formula & space group & theory & remark & result \\
\hline
C₁₂H₁₄Cl₈N₂Sb₂ & #2 & r2SCAN+rVV10 & - & energy above the ground-state hull 141 meV atom⁻¹; crystal binding energy relative to isolated atoms 4.33 eV/atom; D_calc 2.19 g cm⁻³; spin-orbit-corrected formation energy per atom -0.362 eV/atom \\
Tl₂ZrSe₃ & #11 & r2SCAN+rVV10 shifted to the HSE06 gap & - & refractive index n (λ → ∞) 3.17; optical dielectric constant 10.1; refractive index at 589 nm 3.83; birefringence Δn at long wavelengths 0.132; birefringence Δn at 589 nm 0.509; E_onset (direct absorption, α = 1/μm) 1.33 eV \\
KTe₂I₈ & #12 & r2SCAN+rVV10 & - & free-carrier plasma frequency 2.86 eV; root mean square (RMS) electron velocity on the Fermi surface 12.2 ×10⁵ m/s; λ × ρ_0 73.3 ×10⁻¹⁶ Ω m²; ω_p,min 0.16 eV; largest intraband plasma frequency 4.96 eV; product of bulk resistivity and mean free path (ρ_0λ) along the optimal axis 24.5 ×10⁻¹⁶ Ω m² \\
Ti₆FeTe₂ & #189 & r2SCAN & - & average Bader volume per Ti atom 12.9 Å3; average Bader volume per Fe atom 22.1 Å3; average Bader volume per Te atom 28.7 Å3 \\
scheelite ErCrO₄ & - & r2SCAN+U & - & minimum Cr–O interatomic distance 1.71 Å; minimum Er–O interatomic distance 2.30 Å \\
C16H20S2 & C2221 & r2SCAN+rVV10 & - & energy separation between the two highest valence bands 0.00 eV \\
CaTbCuSe3 & Cmcm & HSE06 & 4f levels left out & calculated band gap E_g 1.77 eV \\
Y₃HfBi₅ & #193 & r2SCAN+rVV10 & - & CIE L* 80; a* -3; CIELAB b* 3; CIE 1976 a,b chroma 4 \\
TaIrS₄ & #31 & r2SCAN+rVV10 & - & C11 208 GPa; C12 44.4 GPa; C13 16.6 GPa; C22 174 GPa; C23 14.3 GPa; C33 39.9 GPa \\
C₃H₅ClN₄O₄ & #14 & r2SCAN+rVV10 shifted to the HSE06 gap & - & E_onset (direct absorption, α = 1/μm) 3.32 eV; calculated excess of the optical onset over the energy gap 0.06 eV; E_onset (direct absorption, α = 10/μm) 5.44 eV; direct-transition absorption coefficient α(589 nm) 0.00 per μm; ideal solar cell efficiency for a 0.5 μm thick absorber with direct absorption only 1.9 % \\
Tl2CuI3 & Pnnm & r2SCAN+rVV10 & - & enthalpy of formation -0.56 eV/atom \\
Se₂S & #5 & r2SCAN+rVV10 & - & C11 22.1 GPa; C12 6.8 GPa; C13 18.7 GPa; C22 19.0 GPa; C23 18.1 GPa; C33 96.4 GPa \\